formula & symmetry & case & experimental value & functional & remark & result \\
\hline
YSc2AlC & P4/mmm & - & - & r2SCAN meta-GGA & - & a-axis lattice constant 4.542 angstrom; lattice constant c 4.837 angstrom \\
Zr3Se4 & - & thin film exposing the (001) face, slab thickness of about 12 Å & - & DFT (PBEsol) & - & a-axis lattice constant 3.601 angstrom; unit-cell parameter b 14.46 angstrom; mean nearest-neighbour (NN) spacing 2.600 angstrom; thickness d from the bottommost to the topmost atom 10.96 angstrom \\
cinnabar (HgS) & P3221 & - & a = 4.149, c = 9.495 Å (cinnabar, 298 K, X-ray diffraction) & r2SCAN+rVV10 & - & a-axis lattice constant 4.160 angstrom; lattice constant c 9.535 angstrom \\
chalcopyrite AgGaSe2 & - & Pb incorporated on the Ga sublattice, 1 out of 8 & - & r2SCAN meta-GGA & - & a-axis lattice constant 6.032 angstrom; lattice constant c 11.26 angstrom; mean distance between the dopant and its 4 nearest neighbours 2.787 angstrom; atomic volume change ΔΩ/Ω0 2.953 % \\
Pt8In2P & Cmmm & Ge incorporated on the In sublattice, 1 out of 6 & - & r2SCAN meta-GGA & - & a-axis lattice constant 5.590 angstrom; unit-cell parameter b 5.601 angstrom; lattice constant c 11.12 angstrom; mean distance between the dopant and its 12 nearest neighbours 2.828 angstrom; atomic volume change ΔΩ/Ω0 -0.572 % \\
Ba2HfO4 & I4/mmm & vanadium incorporated on the Hf sublattice, 1 out of 5 & - & r2SCAN meta-GGA & - & a-axis lattice constant 4.127 angstrom; lattice constant c 13.40 angstrom; mean distance between the dopant and its 6 nearest neighbours 1.978 angstrom; atomic volume change ΔΩ/Ω0 -1.807 % \\
Hf2Sn3Se10 & C2/m & - & - & rVV10 & - & a-axis lattice constant 13.77 angstrom; unit-cell parameter b 3.866 angstrom; lattice constant c 15.11 angstrom; density ρ 6.223 g/cm3; mean nearest-neighbour (NN) spacing 2.736 angstrom; β (conventional cell) 94.67 degrees \\
MnBi2S4 & P-1 & Fe incorporated on the Mn sublattice (site 2 of 2), 1 out of 4 & - & r2SCAN meta-GGA & not the ground state & a-axis lattice constant 3.922 angstrom; unit-cell parameter b 6.625 angstrom; lattice constant c 13.61 angstrom; mean distance between the dopant and its 6 nearest neighbours 2.578 angstrom; atomic volume change ΔΩ/Ω0 -0.726 % \\